Computed values

r²SCAN run on AlN (aluminum nitride) in P6_3mc, ordered alloy with indium at a site fraction x = 1/8 on the aluminum sublattice, wurtzite structure, neutral Al7InN8 cell of symmetry P3m1, in tension along [0001], other stresses relaxed (remark: not checked against measurements; earlier instabilities weren't tested) finished: ideal tensile strength (first peak of the true stress) = 36.6 GPa, engineering tensile strain at the peak stress = 14 %, change in the ideal tensile strength from the pure host's = -14.3 %
r²SCAN run on Si in Fd-3m, ordered alloy with magnesium at a site fraction x = 1/16 on the silicon sublattice, neutral Si15Mg cell of symmetry F-43m, in tension along [111], other stresses relaxed (remark: not checked against measurements; earlier instabilities weren't tested) finished: ideal tensile strength (first peak of the true stress) = 15.7 GPa, engineering tensile strain at the peak stress = 17.5 %, change in the ideal tensile strength from the pure host's = -26.4 %